Calculated properties

compound; symmetry; case; method; result
HgZn3SeTe3; Pmm2; +3.38% shear strain between [100] and [010]; SevenNet-l3i5 (machine-learned potential); lowest optical phonon frequency at Γ (imaginary shown as negative) 26.39 cm^-1
HgGaBr4; P-1, #2; under an applied pressure of 3 GPa; HSE06+D3(BJ); lowest optical phonon frequency at Γ (imaginary shown as negative) 23.20 cm^-1
Mg4AuTl; I422, #97; -; PET-OMat-S (machine-learned potential); lowest optical phonon frequency at Γ (imaginary shown as negative) 50.36 cm^-1
SnHg5Se5Te; P3m1, #156; -; PET-OMat-S (machine-learned potential); lowest optical phonon frequency at Γ (imaginary shown as negative) -68.08 cm^-1
In3GaAlSb5; R3m, #160; -; PET-OMAD-S (machine-learned potential); "lowest optical phonon frequency at Γ (imaginary shown as negative) 27.98 cm^-1; average κL at 300 K 7.952 W/m-K; in-plane (⊥ c) lattice thermal conductivity at 300 K 8.956 W/m-K; κph ∥ c at 300 K 5.943 W/m-K; isotopically pure lattice thermal conductivity κ_pure at 300 K, averaged over x, y and z 8.005 W/m-K"
hafnium disulfide; Pca2_1, #29; -; HSE; lowest optical phonon frequency at Γ (imaginary shown as negative) 72.03 cm^-1
Hg2GeTe4; I-4, #82; [001]–[100] shear strain: +3.38%; r²SCAN; lowest optical phonon frequency at Γ (imaginary shown as negative) 32.11 cm^-1
Al5P3As2; R3m; -1.2% biaxial strain in the (0001) plane; GGA-PBEsol; "lowest optical phonon frequency at Γ (imaginary shown as negative) 53.87 cm^-1; average κL at 300 K 41.33 W/m-K; in-plane (⊥ c) lattice thermal conductivity at 300 K 48.32 W/m-K; κph ∥ c at 300 K 27.37 W/m-K; isotopically pure lattice thermal conductivity κ_pure at 300 K, averaged over x, y and z 41.33 W/m-K"
hafnium monosulfide; I4_1md, #109; under biaxial strain of -3% in the (001) plane, other dimensions fixed; r²SCAN; lowest optical phonon frequency at Γ (imaginary shown as negative) 134.2 cm^-1
wurtzite cadmium telluride; -; -1% strain applied along the [0001] axis; CHGNet 0.3.0 (machine-learned potential); lowest optical phonon frequency at Γ (imaginary shown as negative) 20.11 cm^-1
Al7P2As5; R3m; -; GGA-PBEsol; "lowest optical phonon frequency at Γ (imaginary shown as negative) 41.42 cm^-1; average high-frequency dielectric constant 9.140; average κL at 300 K 42.17 W/m-K; in-plane (⊥ c) lattice thermal conductivity at 300 K 47.02 W/m-K; κph ∥ c at 300 K 32.48 W/m-K; isotopically pure lattice thermal conductivity κ_pure at 300 K, averaged over x, y and z 42.17 W/m-K"
K4SiGeP4; I222; -2% uniaxial strain along [001]; GGA-PBEsol; "lowest optical phonon frequency at Γ (imaginary shown as negative) 74.16 cm^-1; average high-frequency dielectric constant 5.925; zero-frequency electronic refractive index (directional average) 2.434"